DFT results

Ga-substituted m-phase Hf0.5Zr0.5O2 (P21/c) with a Ga cation fraction of 6.25% and a compensating O-vacancy fraction of 1.56%, fully relaxed, single Hf15Zr15Ga2O63 SQS / r2SCAN+rVV10 (remark: not checked against measurements) / mean high-frequency relative permittivity 4.67
vacancy-compensated HfO2:Sr (space group P42/nmc, 6.25 at.% Sr on a cation basis, 3.12% of O sites empty, dopants successively filling neighboring cation planes ⊥ b of the polar phase), σ = 0, Hf30Sr2O62 supercell / r2SCAN+rVV10 (remark: not checked against measurements; the tetragonal cell is distorted, and is tetragonal only on average) / mean high-frequency relative permittivity 4.65
polar orthorhombic (Pca21) HfO2 with Sc on 6.25% of the cation sites and compensating vacancies on 1.56% of the O sites, fully relaxed, single Hf30Sc2O63 SQS / DFT-LDA (remark: not checked against measurements) / mean high-frequency relative permittivity 5.12
6.25 cat.% La + 6.25 cat.% Sc co-doped tetragonal HfO2 (P42/nmc) with compensating O vacancies on 3.12% of O sites, fully relaxed, single Hf28La2Sc2O62 SQS / DFT (PBEsol) (remark: not checked against measurements; the tetragonal cell is distorted, and is tetragonal only on average) / mean high-frequency relative permittivity 5.12
tetragonal P42/nmc HfO2 with Ce substituting 3.12% of the cations, fully relaxed, single Hf31CeO64 SQS / DFT (PBEsol) (remark: not checked against measurements) / mean high-frequency relative permittivity 5.28
monoclinic (P21/c) HfO2 with Si on 3.12% of the cation sites, stress-free, one quasi-random Hf31SiO64 cell / HSE06 hybrid DFT (remark: not checked against measurements) / mean high-frequency relative permittivity 4.23
polar orthorhombic (Pca21) HfO2 with In on 6.25% of the cation sites and Ta on 6.25% of the cation sites, stress-free, one quasi-random Hf28In2Ta2O64 cell / HSE06 hybrid DFT (remark: not checked against measurements) / mean high-frequency relative permittivity 4.46
polar orthorhombic (Pca21) ZrO2 with Ga on 6.25% of the cation sites and compensating vacancies on 1.56% of the O sites, fully relaxed, single Zr30Ga2O63 SQS / r2SCAN meta-GGA (remark: not checked against measurements) / mean high-frequency relative permittivity 4.96
aluminum and molybdenum co-doped ZrO2, monoclinic P21/c polymorph, 12.5% and 6.25% of cation sites respectively, fully relaxed, single Zr26Al4Mo2O64 SQS / HSE06 hybrid DFT (remark: not checked against measurements; the monoclinic phase is strongly distorted) / mean high-frequency relative permittivity 4.47
indium and niobium co-doped HfO2, monoclinic P21/c polymorph, 6.25% and 6.25% of cation sites respectively, fully relaxed, single Hf28In2Nb2O64 SQS / HSE06 hybrid DFT (remark: not checked against measurements) / mean high-frequency relative permittivity 4.35
tetragonal P42/nmc HfO2 with Ni substituting 6.25% of the cation sites and charge-compensating vacancies on 3.12% of the O sites, fully relaxed, single Hf30Ni2O62 SQS / DFT (PBEsol) (remark: not checked against measurements; the tetragonal cell is distorted, and is tetragonal only on average) / mean high-frequency relative permittivity 5.19
Pca2₁ HfO2 with Sc on 9.38% and P on 9.38% of the cation sites, fully relaxed, single Hf26Sc3P3O64 SQS / r2SCAN+rVV10 (remark: not checked against measurements) / mean high-frequency relative permittivity 4.51
monoclinic (P21/c) HfO2 with Pb on 3.12% of the cation sites and compensating vacancies on 1.56% of the O sites, stress-free, one quasi-random Hf31PbO63 cell / DFT-LDA (remark: not checked against measurements) / mean high-frequency relative permittivity 5.09
tetragonal (P42/nmc) HfO2 with Dy on 6.25% of the cation sites and compensating vacancies on 1.56% of the O sites, stress-free, one quasi-random Hf30Dy2O63 cell / r2SCAN+rVV10 (remark: not checked against measurements) / mean high-frequency relative permittivity 4.73
sub-stoichiometric tetragonal Hf0.25Zr0.75O2 (P42/nmc) with 4.69% uncompensated vacancies on O sites, fully relaxed, single Zr24Hf8O61 SQS / DFT (PBEsol) (remark: not checked against measurements) / mean high-frequency relative permittivity 6.46
tetragonal P42/nmc HfO2 with Ti substituting 6.25% of the cations, in-plane lattice fixed to the polar phase's (001) plane at -1% biaxial strain, most stable orientation of this phase, one Hf30Ti2O64 special quasirandom structure / r2SCAN+rVV10 (remark: not checked against measurements; the tetragonal cell is distorted, and is tetragonal only on average) / mean high-frequency relative permittivity 4.82
tetragonal P42/nmc ZrO2 with Lu substituting 6.25% of the cation sites and charge-compensating vacancies on 1.56% of the O sites, in-plane lattice fixed to the polar phase's (001) plane at 0% biaxial strain, most stable orientation of this phase, one Zr30Lu2O63 special quasirandom structure / DFT-LDA (remark: not checked against measurements) / mean high-frequency relative permittivity 5.47
Sc-substituted m-phase Hf0.75Zr0.25O2 (P21/c) with a Sc cation fraction of 6.25% and a compensating O-vacancy fraction of 1.56%, fully relaxed, single Hf23Zr7Sc2O63 SQS / DFT-LDA (remark: not checked against measurements) / mean high-frequency relative permittivity 5.01
polar orthorhombic (Pca21) ZrO2 with Y on 12.5% of the cation sites, Ti on 6.25% of the cation sites and compensating vacancies on 3.12% of the O sites, stress-free, one quasi-random Zr26Y4Ti2O62 cell / HSE06 hybrid DFT (remark: not checked against measurements; the polar phase is strongly distorted) / mean high-frequency relative permittivity 4.59
tetragonal P42/nmc ZrO2 with Ce substituting 6.25% of the cations, in-plane lattice fixed to the polar phase's (111) plane at -2% biaxial strain, most stable orientation of this phase, one Zr30Ce2O64 special quasirandom structure / DFT (PBEsol) (remark: not checked against measurements) / mean high-frequency relative permittivity 5.73
tetragonal (P42/nmc) phase of Hf0.5Zr0.5O2 with cation-site Sc on 6.25% of cation sites and anion-site F on 3.12% of anion sites, fully relaxed, single Hf15Zr15Sc2O62F2 SQS / r2SCAN+rVV10 (remark: not checked against measurements; the cell is held, and may deform if free) / mean high-frequency relative permittivity 4.84
polar orthorhombic (space group No. 29) HfO2 co-substituted with Y (12.5% of cation sites) and Ti (6.25% of cation sites) plus compensating O-site vacancies (3.12% of O sites), fully relaxed, single Hf26Y4Ti2O62 SQS / DFT-LDA (remark: not checked against measurements; the polar phase is strongly distorted) / mean high-frequency relative permittivity 5.13
Pca2₁ ZrO2 with Zn on 3.12% and Mo on 3.12% of the cation sites, fully relaxed, single Zr30ZnMoO64 SQS / r2SCAN+rVV10 (remark: not checked against measurements) / mean high-frequency relative permittivity 5.17
Pca2₁ ZrO2 with Sc on 6.25% and Mo on 3.12% of the cation sites, fully relaxed, single Zr29Sc2MoO64 SQS / HSE06 hybrid DFT (remark: not checked against measurements) / mean high-frequency relative permittivity 4.70